HSE run on pyrope (Mg3Al2Si3O12), point defect Ti_Al finished: transition level ε(+1/0) measured from the VBM = 3.97 eV, donor ionization energy (+1/0) = 3.08 eV, acceptor ionization energy (0/-1) = 6.22 eV, transition level ε(0/-1) measured down from the CBM = 0.83 eV
HSE run on double perovskite La2ZnTiO6, point defect V_La finished: transition level ε(+3/+2) measured from the VBM = 0.13 eV, transition level ε(+3/+2) measured down from the CBM = 4.56 eV, transition level ε(+2/+1) measured from the VBM = 0.68 eV, transition level ε(+2/+1) measured down from the CBM = 4.00 eV, transition level ε(+1/-3) measured from the VBM = 0.98 eV, transition level ε(+1/-3) measured down from the CBM = 3.70 eV
HSE run on AlN in Fm-3m, no. 225, point defect Si_N (remark: further charges may be stable) finished: transition level ε(+3/+1) measured from the VBM = 1.50 eV, transition level ε(+3/+1) measured down from the CBM = 4.55 eV, transition level ε(+1/0) measured from the VBM = 1.87 eV, donor ionization energy (+1/0) = 4.18 eV, acceptor ionization energy (0/-1) = 2.25 eV, transition level ε(0/-1) measured down from the CBM = 3.81 eV; vs experiment: AlN (P63mc): defect level below the conduction band 0.32 eV (for Si, donor, activation energy, Hall effect)
HSE run on monoclinic Ga2O3, Zn_Ga-V_O finished: transition level ε(+1/-1) measured from the VBM = 3.15 eV, transition level ε(+1/-1) measured down from the CBM = 1.03 eV
DD-RSH-CAM run on ordered Cd0.5Zn0.5Te in Cm, no. 8, point defect In_Cd, on the 2a site, fractional coordinates 0, 0, 0 (remark: further charges may be stable) finished: transition level ε(+1/-1) measured from the VBM = 2.00 eV, transition level ε(+1/-1) measured down from the CBM = 0.26 eV
HSE run on orthorhombic Sc2Mo3O12, point defect H_i finished: transition level ε(+1/0) measured from the VBM = 4.10 eV, donor ionization energy (+1/0) = 1.04 eV
DD-RSH-CAM run on Sc2TeSe2 in Immm, no. 71, point defect V_Se (remark: further charges may be stable) finished: transition level ε(+2/0) measured from the VBM = 1.23 eV, transition level ε(+2/0) measured down from the CBM = 0.28 eV
r2SCAN with HSE06 band edges run on wolframite-type GaTaO4, vanadium-for-Ta substitution (remark: further charges may be stable) finished: acceptor ionization energy (0/-1) = 3.16 eV, transition level ε(0/-1) measured down from the CBM = 1.98 eV, transition level ε(-1/-2) measured from the VBM = 3.85 eV, transition level ε(-1/-2) measured down from the CBM = 1.29 eV, transition level ε(-2/-3) measured from the VBM = 5.08 eV, transition level ε(-2/-3) measured down from the CBM = 0.07 eV
HSE run on PbUO2(SeO3)2 in Pmc21, O vacancy, site 4c at 0.35 0.35 0.61 (remark: further charges may be stable) finished: transition level ε(+2/0) measured from the VBM = 2.01 eV, transition level ε(+2/0) measured down from the CBM = 1.54 eV
r2SCAN+rVV10 with HSE06 band edges run on Ag2CdSnSeS3 in Cm, no. 8, point defect In_Cd finished: transition level ε(+1/0) measured from the VBM = 1.11 eV, donor ionization energy (+1/0) = 0.02 eV
HSE run on Rb6InP3S14 in C2/c, no. 15, point defect N_S, 8f (0.13, 0.39, 0.24) finished: transition level ε(+1/0) measured from the VBM = 0.47 eV, donor ionization energy (+1/0) = 2.59 eV, acceptor ionization energy (0/-1) = 1.55 eV, transition level ε(0/-1) measured down from the CBM = 1.51 eV
PBE0 run on h-BN, point defect C_N finished: transition level ε(+1/0) measured from the VBM = 0.40 eV, acceptor ionization energy (0/-1) = 2.81 eV
HSE run on BaPdS2 in Cmcm, no. 63, point defect V_Pd finished: transition level ε(0/-2) measured from the VBM = 0.91 eV, transition level ε(0/-2) measured down from the CBM = 0.28 eV
HSE run on Y3InO6 in R-3, no. 148, point defect V_Y finished: transition level ε(+2/+1) measured from the VBM = 0.85 eV, transition level ε(+2/+1) measured down from the CBM = 4.35 eV, transition level ε(+1/0) measured from the VBM = 1.21 eV, donor ionization energy (+1/0) = 3.99 eV, transition level ε(-2/-3) measured from the VBM = 1.86 eV, transition level ε(-2/-3) measured down from the CBM = 3.34 eV
r2SCAN with HSE06 band edges run on SrSc2F8 in C2/m, no. 12, point defect F_i finished: transition level ε(+1/0) measured from the VBM = 1.19 eV, donor ionization energy (+1/0) = 6.91 eV, acceptor ionization energy (0/-1) = 2.18 eV, transition level ε(0/-1) measured down from the CBM = 5.93 eV
r2SCAN+rVV10 with HSE06 band edges run on AlICl6 in P21, no. 4, point defect Cl_i (remark: From another starting structure this defect rearranged the whole cell, so a lower form exists, its energies are upper limits, and its levels may be wrong) finished: transition level ε(+1/0) measured from the VBM = 1.24 eV, donor ionization energy (+1/0) = 2.18 eV, acceptor ionization energy (0/-1) = 1.50 eV, transition level ε(0/-1) measured down from the CBM = 1.92 eV